DFT results

| Formula | Space group | Functional | Result |
|---|---|---|---|
| ZnMo2 | No. 164 | DFT-r2SCAN | elastic stiffness constant C11 356 GPa; elastic stiffness constant C12 167 GPa; elastic stiffness constant C13 126 GPa; elastic stiffness constant C33 369 GPa; elastic stiffness constant C44 63.2 GPa; elastic stiffness constant C14 -41.8 GPa |
| Sc8Sn2Te | C2/m | DFT-r2SCAN | occupation n_3d per Sc atom 1.9; DOS-weighted average of E − E_F over occupied Sc 3d states -1.15 eV; occupation n_5s per Sn atom 1.5; DOS-weighted average of E − E_F over occupied Sn 5s states -7.84 eV; occupation n_5p per Sn atom 3.4; DOS-weighted average of E − E_F over occupied Sn 5p states -2.49 eV |
| Li2Sr2AsP | P-6m2 | DFT-r2SCAN | average volume per atom 23.0 Å³ per atom |
| Y3SbS | No. 62 | r2SCAN+rVV10 | average atomic basin volume of yttrium from Bader analysis 19.4 Å3; average atomic basin volume of antimony from Bader analysis 41.8 Å3; average atomic basin volume of sulfur from Bader analysis 26.4 Å3 |
| AlGaTi | No. 141 | DFT-r2SCAN | d_NN(Al–Al) 2.67 Å; distance between the nearest titanium and gallium atoms 2.69 Å |
| Na2PaTi2S6 | C2/m | DFT-r2SCAN | occupation n_6d per Pa atom 2.8; occupation n_5f per Pa atom 1.7; DOS-weighted average of E − E_F over occupied Pa 5f states -2.33 eV; occupation n_3d per Ti atom 2.7; DOS-weighted average of E − E_F over occupied Ti 3d states -2.62 eV; occupation n_3p per S atom 4.7 |
| AuPt2Ni | No. 166 | DFT-r2SCAN | density of states at the Fermi level with spin-orbit coupling 0.58 per eV per atom |
| Ir2NpSi2 | No. 129 | DFT-r2SCAN | ρλ figure of merit along the worst transport axis 37.5 ×10⁻¹⁶ Ω m² |
| In2YGeTe4 | No. 10 | r2SCAN+rVV10 | Te 5p contribution to N(E_F) in states per eV per Te atom 0.28 |
| Bi2PbS4 | No. 62 | r2SCAN+rVV10 shifted to the HSE06 gap | static refractive index n(0) 3.56; electronic dielectric constant 12.7; refractive index n (λ = 589 nm) 4.55; birefringence in the long-wavelength limit 0.133; birefringence at 589 nm 0.108; absorption threshold for vertical transitions at α = 1 μm⁻¹ 1.91 eV |
| ZnMnGa4Se8 | P-4 | r2SCAN+rVV10 | shear elastic modulus 25.1 GPa; Young's modulus E 63.4 GPa; Poisson ratio (ν) 0.26; ρ 5.06 g cm⁻³; incompressibility K 44.4 GPa; universal elastic anisotropy index 0.92 |
| VLi2I4 | No. 65 | DFT-HSE06 | calculated E_gap 3.82 eV |
| Cu2LaSr3O8 | No. 38 | DFT-r2SCAN | interband part of Im ε(ω) at a photon energy of 3 eV 1.5; interband part of Im ε(ω) at a photon energy of 5 eV 0.30 |
| CuCo | No. 166 | DFT-r2SCAN | small-sphere absorption in water over the 400–700 nm range 18 μm²/μm³; small-sphere absorption in water over the 700–1350 nm range 3.6 μm²/μm³ |
| C18H15BrF3NO | P1 | DFT-HSE06 | calculated minimum direct energy gap 4.53 eV; bandgap calculated with spin–orbit coupling (SOC) 4.53 eV |
| KNa2At3 | I4/mmm | r2SCAN+rVV10 | EFG V_zz (K) 0.36 ×10²¹ V/m²; EFG asymmetry parameter η at the K site 0.00; abs(C_Q) for K 0.529 MHz; maximum potassium nuclear quadrupole resonance (NQR) frequency 0.265 MHz; EFG V_zz (Na) -0.177 ×10²¹ V/m²; EFG asymmetry parameter η at the Na site 0.00 |
| CuLi6O4 | No. 137 | DFT-r2SCAN | average volume per atom 8.8 Å³ per atom |
| InIrBaGe | No. 129 | DFT-r2SCAN | occupation n_5p per In atom 2.1; DOS-weighted average of E − E_F over occupied In 5p states -2.37 eV; occupation n_4s per Ge atom 1.6; DOS-weighted average of E − E_F over occupied Ge 4s states -8.98 eV; occupation n_4p per Ge atom 3.2; DOS-weighted average of E − E_F over occupied Ge 4p states -3.44 eV |
| LiPa2Br11 | Ibam | r2SCAN+rVV10 | EFG V_zz (Li) 0.143 ×10²¹ V/m²; EFG asymmetry parameter η at the Li site 0.33; abs(C_Q) for Li 0.138 MHz; maximum lithium nuclear quadrupole resonance (NQR) frequency 0.070 MHz; EFG V_zz (Pa) 17.8 ×10²¹ V/m²; EFG asymmetry parameter η at the Pa site 0.45 |
| IrPbAg2Cl8 | No. 10 | r2SCAN+rVV10 | ρλ figure of merit along the worst transport axis 107 ×10⁻¹⁶ Ω m²; spin polarisation of the current -76 % |
| In5Ag3Ba2 | No. 115 | DFT-r2SCAN | distance between the nearest silver and indium atoms 2.74 Å; d_NN(Ag–Ag) 2.80 Å; d_NN(In–In) 2.99 Å; distance between the nearest barium and indium atoms 3.69 Å |
| Cu2ZrTe3 | C2/m | r2SCAN+rVV10 | density of states at the Fermi energy 0.024 per eV per atom |
| Au6YCa5 | No. 71 | DFT-r2SCAN | elastic stiffness constant C11 95.4 GPa; elastic stiffness constant C12 44.0 GPa; elastic stiffness constant C13 41.9 GPa; elastic stiffness constant C22 92.7 GPa; elastic stiffness constant C23 45.0 GPa; elastic stiffness constant C33 93.2 GPa |
| Mn2Sr3O6 | No. 139 | r2SCAN+U | K/G 1.62; speed of sound (longitudinal) 6.65 km s⁻¹; transverse acoustic velocity 3.87 km s⁻¹; v_m 4.30 km s⁻¹; characteristic Debye temperature Θ 538 K; minimum lattice thermal conductivity κ_min 1.4 W m-1 K-1 |